Computed values

Al1 Ru1 [Pm-3m], randomly distributed Nb_Al substitutional defects, c = 2.8/100 per lattice site, or 6% relative to Al sites only, static ions, directional average | PBEsol + Kubo-Greenwood | residual electrical resistivity 12.8 μΩ·cm | specific residual resistivity of the defects ρ_0/c 4.5 μΩ cm per % of sites